DFT-r2SCAN run on interstitial H in amorphous In-Zn oxide (In:Zn = 2:1), Fermi level at the conduction band minimum, against ½H2 (remark: a learned potential made the glass; the activation energy is too high, to judge by measurements) finished: standard deviation among samples of the sum E_f(most stable site) + long-range Em, charge +1 = 0.07 eV
DFT-HSE06 run on interstitial H in amorphous In-Ge oxide (In:Ge = 5:1), Fermi level at the conduction band minimum, against ½H2 (remark: a learned potential made the glass; the activation energy is too high, to judge by measurements on In-Ga-Zn oxides) finished: standard deviation among samples of the sum E_f(most stable site) + long-range Em, charge +1 = 0.15 eV
DFT-r2SCAN run on H interstitial in amorphous In-Ga-O (In:Ga = 1:1), Fermi level at the conduction band edge, relative to ½H2 (remark: a learned potential made the glass; the activation energy is too high, to judge by measurements) finished: standard deviation among samples of the sum E_f(most stable site) + long-range Em, charge +1 = 0.12 eV